According to PBE0-D3(BJ)//ωB97X-D3(BJ), gaseous AlCpH (name: (cyclopentadienyl)hydridoaluminium) (remark: not checked against measurements) has an ionization energy without geometry relaxation of 6.52 eV, an IP_ad of 5.41 eV, a vertical electron affinity of 0.18 eV, an AEA (anion rearranges) of 1.02 eV and a vertical detachment energy of the rearranged anion of 1.90 eV. At the B2GP-PLYP-D3(BJ)//ωB97X-D3(BJ) level, gaseous furan shows an ionization energy without geometry relaxation of 8.98 eV and an IP_ad of 8.74 eV. At the CCSD(T)//ωB97X-D3(BJ) level, gaseous SrO (name: strontium monoxide) (remark: not checked against measurements) shows an ionization energy without geometry relaxation of 6.55 eV, an IP_ad of 6.49 eV, a vertical electron affinity of 0.66 eV, an AEA of 0.73 eV and a VDE (anion) of 0.74 eV. According to ωB97M-V//ωB97X-D3(BJ), gaseous Ru(EtCp)(dmpd) (name: (2,4-dimethylpentadienyl)(ethylcyclopentadienyl)ruthenium (DER)) (remark: not checked against measurements) has an ionization energy without geometry relaxation of 6.97 eV and an IP_ad of 6.53 eV.